Computed values

According to PBEsol+DMFT, Rh3In in I4/mmm, tetragonal has a largest lasting moment of a d shell in the paramagnet of 0.150 μB, a largest instantaneous moment of a d shell of 1.276 μB and a mass enhancement of the quasiparticles of 1.231. At the PBEsol+DMFT level, MgVGe in P4/nmm, tetragonal (under 4 GPa) shows a largest lasting moment of a d shell in the paramagnet of 0.257 μB, a largest instantaneous moment of a d shell of 1.906 μB and a mass enhancement of the quasiparticles of 1.324. According to PBEsol+DMFT, Y3Rh2Ag in P4/mmm, tetragonal has a largest lasting moment of a d shell in the paramagnet of 0.069 μB, a largest instantaneous moment of a d shell of 1.190 μB and a mass enhancement of the quasiparticles of 1.051. At the PBEsol+DMFT level, CrP2 in P-6m2, hexagonal shows a largest lasting moment of a d shell in the paramagnet of 0.069 μB and a largest instantaneous moment of a d shell of 1.896 μB. At the PBEsol+DMFT level, Pd2SO in Fmmm shows a largest lasting moment of a d shell in the paramagnet of 0.035 μB and a largest instantaneous moment of a d shell of 0.883 μB. At the PBEsol+DMFT level, Mg2CoO3 in P-3m1, trigonal shows a largest lasting moment of a d shell in the paramagnet of 2.880 μB and a largest instantaneous moment of a d shell of 2.900 μB. At the PBEsol+DMFT level, HfTiSe2Te2 in P2/m, monoclinic (under uniaxial strain of +1% in the [010] direction) shows a largest lasting moment of a d shell in the paramagnet of 0.100 μB, a largest instantaneous moment of a d shell of 1.506 μB and a mass enhancement of the quasiparticles of 1.107. According to PBEsol+DMFT, Ti2CO in P4/mmm, tetragonal has a largest lasting moment of a d shell in the paramagnet of 0.168 μB, a largest instantaneous moment of a d shell of 1.511 μB and a mass enhancement of the quasiparticles of 1.231. At the PBEsol+DMFT level, LaRu2SiAs in I4mm shows a largest lasting moment of a d shell in the paramagnet of 0.041 μB, a largest instantaneous moment of a d shell of 1.449 μB and a mass enhancement of the quasiparticles of 1.079. At the PBEsol+DMFT level, WRuCoIr in Pmmm, orthorhombic shows a largest lasting moment of a d shell in the paramagnet of 0.133 μB, a largest instantaneous moment of a d shell of 1.520 μB and a mass enhancement of the quasiparticles of 1.198. At the PBEsol+DMFT level, Ti2GaN in R-3m, rhombohedral shows a largest lasting moment of a d shell in the paramagnet of 0.101 μB, a largest instantaneous moment of a d shell of 1.549 μB and a mass enhancement of the quasiparticles of 1.195. According to PBEsol+DMFT, La2Pd2Ge in Immm, orthorhombic has a largest lasting moment of a d shell in the paramagnet of 0.000 μB, a largest instantaneous moment of a d shell of 0.750 μB and a mass enhancement of the quasiparticles of 1.008. According to PBEsol+DMFT, Nb2Pt in I4/mcm (at 12 GPa) has a largest lasting moment of a d shell in the paramagnet of 0.106 μB, a largest instantaneous moment of a d shell of 1.740 μB and a mass enhancement of the quasiparticles of 1.104. According to PBEsol+DMFT, BaPdO3 in P6_322, hexagonal has a largest lasting moment of a d shell in the paramagnet of 0.051 μB and a largest instantaneous moment of a d shell of 1.109 μB. According to PBEsol+DMFT, Ru6ZnSi in P4/mmm has a largest lasting moment of a d shell in the paramagnet of 0.248 μB, a largest instantaneous moment of a d shell of 1.556 μB and a mass enhancement of the quasiparticles of 1.246. At the PBEsol+DMFT level, NbV2C2 in R-3m shows a largest lasting moment of a d shell in the paramagnet of 0.126 μB, a largest instantaneous moment of a d shell of 1.771 μB and a mass enhancement of the quasiparticles of 1.204.